DFT results

Compound & Symmetry & System & Theory & Lowest zone-center optical phonon frequency (negative if imaginary) [cm-1] \\
\hline
monoclinic BiSSb$_3$Te$_5$ & No. 6 & -1.2% uniaxial strain along [001] & SevenNet-0+D3(BJ) (machine-learned potential) & 34.00 \\